| crystal | space group | system | method | remark | result | measured |
|---|---|---|---|---|---|---|
| chalcopyrite CdSnP2 | - | +3% shear strain between [110] and [001] | r2SCAN+D3(BJ) | - | elastic strain energy 3.067 meV atom⁻¹; shear component of the stress tensor 1.303 GPa | - |
| rhombohedral BiFeO3 | R3c | -3% biaxial strain in the (0001) plane | SCAN+rVV10 | - | net magnetic moment μ 0.00 μ_B/atom | BiFeO3 (perovskite): saturation moment per atom = 0.01 μB (in a saturating field, 5 K, weak ferromagnetism of canted antiferromagnet, epitaxial film, SQUID magnetometry) |
| NaCuZnSnSe4 | I-4, tetragonal | - | PET-MAD-S 1.6 (machine-learned potential) | - | atomic volume 25.7 A^3/atom | - |
| AgAlO2 | P63/mmc, hexagonal | +2% uniaxial strain along [0001] | DFT-LDA | - | elastic strain energy 6.682 meV atom⁻¹; uniaxial stress (tension positive) 9.816 GPa | - |
| ScNiCu | Cmcm, orthorhombic | - | BLYP | doubtful: it includes the strain energy of another functional's geometry | formation energy per atom -0.43 eV/atom | - |
| In4Sb3P | Cm | +2% uniaxial strain along [001], other dimensions held | GGA-PBEsol | without LO-TO splitting | highest optical phonon frequency at Γ 273 cm-1 | - |
| Ni2STe | P-4m2, tetragonal | - | r²SCAN | - | formation energy per atom -0.28 eV/atom | - |
| Mn5As | Cmmm, orthorhombic | - | MACE-MPA-0 (machine-learned potential) | - | bulk elastic modulus 164 GPa | - |
| CaEu2Zn2Ga | I4mm | - | GGA-PBEsol | - | volumetric mass density 6.269 g/cc; mean nearest-neighbor separation 3.141 Å; lattice parameter a 5.145 Å; cell length c 21.79 Å; mean Ca–neighbor distance (8 nearest neighbors) 3.144 Å; mean Eu–neighbor distance (8 nearest neighbors) 3.151 Å | - |
| CsRbKBi | F-43m | - | r²SCAN | - | volumetric mass density 4.340 g/cc; mean nearest-neighbor separation 3.870 Å; lattice parameter a 8.938 Å; mean distance d_avg of the 8 nearest atoms from the Bi site 3.870 Å | - |
| AgAlGe | F-43m | - | r²SCAN | - | atomic volume 19.3 A^3/atom | - |
| WNi4 | I4/m, tetragonal | - | MEAM (force field) | - | lowest ω_opt(Γ) (< 0 if imaginary) 188.5 cm-1 | - |
| SrYAl4 | I-4m2 | - | GGA-PBEsol | - | bulk elastic modulus 58 GPa | - |
| Zr2WSi2 | P4/mbm, tetragonal | - | PET-OMat-S (machine-learned potential) | - | formation energy per atom -0.74 eV/atom | - |
| CaLaCoCu | Amm2 | - | MACE-MPA-0 (machine-learned potential) | - | modulus of rigidity (Hill average) 19.02 GPa; polycrystalline Young's modulus (Hill) 49.65 GPa; Poisson's ratio νH in the Hill approximation 0.305; longitudinal sound speed in the polycrystalline material 3.541 km/s; transverse elastic wave velocity in the polycrystal 1.874 km/s; Debye temperature derived from elastic moduli 218.9 K | - |
| CaMgSeS | Amm2 | -1.2% uniaxial strain along [010] | r²SCAN | - | lowest ω_opt(Γ) (< 0 if imaginary) -115.4 cm-1 | - |
| GaScIn2N4 | Cm, monoclinic | -2% biaxial strain in the (100) plane | DD-r2SCANH | - | computed band-gap energy 2.54 eV | - |
| CoPt3 | C2/m, monoclinic | - | PBEsol+DMFT | - | computed band-gap energy 0.00 eV | - |
| LuTeCl | P4/nmm, tetragonal | on the lattice of CeTeCl | WC | - | computed minimum direct band gap 0.818 eV | - |
| LuGa2Ge2 | I4/mmm, tetragonal | on the lattice of LaGa2Ge2 | HISS | - | computed band-gap energy 0.00 eV | - |
| Zr4SbC2As | P-6m2, hexagonal | - | AM05 | - | atomic volume 16.7 A^3/atom | - |
| Fe2CoPtNi2 | P4mm, tetragonal | -1.6% biaxial strain in the (110) plane | PET-OMat-S (machine-learned potential) | - | lowest ω_opt(Γ) (< 0 if imaginary) 76.36 cm-1 | - |
| Ti2Ta5Hf | I4/mmm, tetragonal | - | HSE | without LO-TO splitting | highest optical phonon frequency at Γ 202 cm-1 | - |
| WRuCoNi | Pmmm | +1% biaxial strain in the (001) plane | GGA-PBEsol | - | net magnetic moment μ 0.16 μ_B/atom | - |